- a single Si adatom on Fe(100): RPBE exchange-reaction energy with a surface atom 0.190 eV
- individual Ag atom on the (110) surface of Cu: r²SCAN+rVV10 exchange-reaction energy with a surface atom 0.197 eV